Computed values

Formula, Space group, Case, Theory, Remark, Result, observed
3R-copper aluminum dioxide, -, under biaxial strain of +0.5% in the (10-10) plane, DFT-PBEsol, -, strain energy per atom 0.542 meV per atom; mean in-plane stress (negative in compression) 2.386 GPa, -
lithium tantalum sulfide LiTaS3, R3c, -, DFT-HSE06, -, calculated band-gap energy 1.60 eV, -
SnC, Cm, -, DFT-r2SCAN, -, electronic DOS in a window of about ±0.4 eV centered on the Fermi energy 0.200 states/eV per atom; Γ-point frequency of the computational cell's topmost phonon branch 978.3 cm⁻¹, -
intermetallic WSn, P6/mmm, -, DFT-PBEsol, -, calculated band-gap energy 0.00 eV, -
Cd2Zn4Se4STe, P1, -, DFT-r2SCAN, -, theoretical density 5.323 g/cm3; mean nearest-neighbour distance 2.458 Å; cell parameter a 6.758 Å; unit-cell parameter b 7.148 Å; cell parameter along the c axis 7.164 Å; average Cd-site bond length (4 nearest neighbors) 2.641 Å, -
indium gallium aluminum arsenide In2Ga2AlAs5, R3m, fixed In2Ga2AlP5 cell, BEEF-vdW, -, calculated band-gap energy 0.29 eV, -
intermetallic Ti5Pd, Cmmm, [100] axis strained uniaxially by +3%, DFT-PBEsol, -, calculated band-gap energy 0.00 eV, -
Sr2K2NiO2Te2, I4/mmm, -, MACE-MPA-0 (machine-learned potential), not the ground state, elastic stiffness coefficient c44 11.51 GPa; Poisson's ratio (Voigt–Reuss–Hill average) 0.314; polycrystalline longitudinal sound velocity 3.381 km s⁻¹; shear sound speed (polycrystalline) 1.760 km s⁻¹; Debye temperature from elastic constants 198.9 K, -
MgAs2O6, P-31m, [11-20] axis strained uniaxially by -2.4%, DFT-HSE06, without LO-TO splitting, top zone-centre optical mode 786 cm⁻¹, -
intermetallic TiPdPt, P6_3/mmc, -, DFT (LDA), -, atomic volume 14.8 Å3/atom, -
CsHO, Cmc21, -3% biaxial strain in the (001) plane, DFT-HSE06, -, calculated band-gap energy 5.44 eV, -
hafnium scandium nitride Hf2ScN, P6_3/mmc, -, DFT-r2SCAN, -, lowest optical phonon frequency at Γ (imaginary shown as negative) 40.64 cm⁻¹, -
Al5PBi2Sb2, R3m, -, DFT-PBEsol, -, lowest optical phonon frequency at Γ (imaginary shown as negative) 27.60 cm⁻¹, -
lanthanum tin oxide La3SnO, Pm-3m, under biaxial strain of +0.8% in the (001) plane, DFT-HSE06, -, calculated band-gap energy 0.00 eV, -
Ba2N2Br, C2/c, [100] axis strained uniaxially by -2.4%, DFT-r2SCAN, without LO-TO splitting, top zone-centre optical mode 1291 cm⁻¹, -
CAl4Cl6O, R3m, -, r2SCAN+D3(BJ), -, atomic volume 26.2 Å3/atom, -
intermetallic Au8MnCu3, C2/m, -, DFT-r2SCAN, -, theoretical density 15.86 g/cm3; mean nearest-neighbour distance 2.693 Å; cell parameter a 8.173 Å; unit-cell parameter b 8.195 Å; cell parameter along the c axis 6.043 Å; β (conventional cell) 109.6 degrees, -
intermetallic Nb5Ga, P2/m, [100] axis strained uniaxially by +0.75%, DFT-r2SCAN, -, atomic volume 17.5 Å3/atom, -
Sr2CoPdN, P4/mmm, -, DFT-PBEsol, -, atomic volume 19.6 Å3/atom, -
barium magnesium oxide BaMg2O3, Immm, under biaxial strain of -1.5% in the (010) plane, DFT (LDA), -, calculated band-gap energy 3.08 eV, -
zinc mercury indium fluoride ZnHgIn2F10, P-1, -, DFT-PBEsol, -, m_e* 0.46 m_e, -
B2 YRh, -, -, DFT-PBEsol, -, theoretical density 8.236 g/cm3; mean nearest-neighbour distance 2.929 Å; cell parameter a 3.382 Å; average Y-site bond length (8 nearest neighbors) 2.929 Å, a = 3.409 Å
intermetallic CaCuGa3, F222, -, DFT-PBEsol, -, atomic volume 17.9 Å3/atom, -
ZrTi3C4, Pm-3m, -, WC, -, electronic DOS in a window of about ±0.2 eV centered on the Fermi energy 0.146 states/eV per atom, -